DFT results

Q: What does r2SCAN+rVV10 give for the reaction O-H* + Hf(OtBu)4 → O-Hf(OtBu)3* + tBuOH (Hf(OtBu)4 = tetrakis(tert-butoxo)hafnium) at a full inhibitor layer of aniline (bound by aniline + OH* → C6H6N* + H2O; 4.2 per nm²) on a-HfO2 with a surface OH coverage of 6.7 per nm² (slab cell with a surface area of 1.19 nm²) (remark: a surface atom is drawn up, over an unknown barrier; an unconfirmed saddle; one patch of a glass that a learned potential made)?
A: The Bader atomic charge of the H atom taking part in the reaction, at the transition state is 0.64 e and the Bader atomic charge of the Hf atom taking part in the reaction, at the transition state is 2.66 e.

Q: What does r2SCAN+rVV10 give for the reaction O-H* + AlCl3 → O-AlCl2* + HCl at a full inhibitor layer of (dimethylamino)trimethylsilane (bound by SiMe3(NMe2) + H* → SiC3H9* + C2H7N; 2.8 per nm²), less one molecule per cell, on amorphous SiO2 with 4.1 OH per nm² (1.45 nm² cell) (remark: one patch of a glass that a learned potential made; the slab has a lower form)?
A: The Bader atomic charge of the H atom taking part in the reaction, at the transition state is 0.55 e, the Bader atomic charge of the Al atom taking part in the reaction, at the transition state is 2.52 e and the Bader atomic charge of the Cl atom taking part in the reaction, at the transition state is -0.67 e.